clean Ru(0001), F atom (bonded to 3 Ru of the surface) of reacted SF4 (split into F3S (on Ru) and F (on Ru)), coverage 0.99 per nm² by r2SCAN ΔSCF on r2SCAN+rVV10 geometries (remark: its lab check passed, but had no case like this; other products may be lower) -> EB(F 1s) (EF = 0, calibrated to one experimental line) 683.09 eV
clean NiAl(110) surface, F atom (in F3S; bonded to S; one of 3 alike) of reacted SF6 (split into F3S (on Ni) and 3 × F (on Al)), coverage 1.08 per nm² by RPBE ΔSCF on r2SCAN+rVV10 geometries (remark: its lab check passed, but had no case like this; other products may be lower) -> EB(F 1s) (EF = 0, calibrated to one experimental line) 686.16 eV
NH2/NH-terminated β-Si3N4(0001) with 6.0 NH2 nm⁻² and 6.0 NH nm⁻², F atom (in F5Mo; bonded to Mo; 4.0 Å above the adsorbate-free surface's top heavy atom) of reacted MoF6 (split into F5H2MoN (with NH2 from the slab, with no bond to the surface) and F (on Si)), coverage 0.67 per nm² by r2SCAN ΔSCF on r2SCAN+rVV10 geometries (remark: its lab check passed, but had no case like this; other products may be lower; less sure, as electrons probably drifted into a level that the hole pulls down; a charge-transfer final state, so the main line may lie higher) -> F 1s binding energy (referenced to the vacuum level of the adsorbate-free surface, calibrated to one measured line) 688.42 eV
α-cristobalite SiO2(101) surface with 4.9 Si-CH3 groups per nm², F atom (in ClF, which has no bond to the surface; bonded to Cl) of reacted ClF3 (split into ClF (with no bond to the surface), CH3F (with CH3 from the slab, with no bond to the surface) and F (on Si)), coverage 0.61 per nm² by r2SCAN ΔSCF on r2SCAN+rVV10 geometries (remark: its lab check passed, but had no case like this; other products may be lower; less sure, as electrons probably drifted into a level that the hole pulls down) -> F 1s binding energy (referenced to the vacuum level of the adsorbate-free surface, calibrated to one measured line) 692.15 eV
fluorinated monoclinic HfO2(-111) surface (18.3 F/nm²), surface F atom (bonded to Hf; 0.5 Å below the adsorbate-free surface's top heavy atom; one of 2 alike) beside intact adsorbed pyridine, coverage 0.76 per nm² by r2SCAN ΔSCF on r2SCAN+rVV10 geometries (remark: its lab check passed, but had no case like this; the surface is metastable, as it has a lower form; a bond of the surface opens) -> F 1s binding energy (referenced to the vacuum level of the adsorbate-free surface, calibrated to one measured line) 691.15 eV
distorted form of the adsorbate-free c-TaN(100) surface, F atom (in F2S; bonded to S; one of 2 alike) of reacted SF6 (split into F2S (on Ta) and 4 × F (on Ta)), coverage 0.65 per nm² by r2SCAN ΔSCF on r2SCAN+rVV10 geometries (remark: its lab check passed, but had no case like this; the thin slab distorts; the surface is metastable, as it has a lower form; the slab is probably too thin, so it may be 0.4 eV off; other products may be lower) -> EB(F 1s) (EF = 0, calibrated to one experimental line) 686.11 eV
amorphous Al2O3 with 7.2 OH per nm², F atom (in F5Mo; bonded to Mo; one of 4 alike) of reacted MoF6 (split into F5MoO (with O from the slab, with no bond to the surface) and F (on Al)), coverage 0.90 per nm² by HSE06 ΔSCF on r2SCAN+rVV10 geometries (remark: its lab check passed, but had no case like this; one small patch, and a learned potential made the glass; the surface is metastable, as it has a lower form; includes a rearrangement of the slab; other products may be lower) -> F 1s binding energy (referenced to the vacuum level of the adsorbate-free surface, calibrated to one measured line) 690.53 eV
clean AlN(10-10) surface, F atom (in F4W; bonded to W, and to Al of the surface; one of 2 alike) of reacted WF6 (split into F4W (on Al and N) and 2 × F (on Al)), coverage 1.08 per nm² by HSE06 ΔSCF on r2SCAN+rVV10 geometries (remark: its lab check passed, but had no case like this; other products may be lower) -> F 1s binding energy (referenced to the vacuum level of the adsorbate-free surface, calibrated to one measured line) 690.50 eV